At the r2SCAN+rVV10 level, amorphous Hf$_{0.45}$La$_{0.39}$Zr$_{0.16}$O$_{1.805}$ (remark: a learned potential made the glass) shows a volumetric mass density of 7.449 g cm⁻³, a Young's modulus (Y) of 118 GPa, a cation coordination number (mean) of 6.54, an average nearest-neighbor bond length of 2.273 Å and a ΔE$_{form}$ of -3.75 eV atom⁻¹.
According to r2SCAN+rVV10, amorphous Sn$_{0.56}$In$_{0.2}$Si$_{0.15}$Ga$_{0.09}$O$_{1.855}$ (remark: a learned potential made the glass) has a volumetric mass density of 5.960 g cm⁻³, a Young's modulus (Y) of 120 GPa, a cation coordination number (mean) of 5.49, an average nearest-neighbor bond length of 2.025 Å and a ΔE$_{form}$ of -1.95 eV atom⁻¹.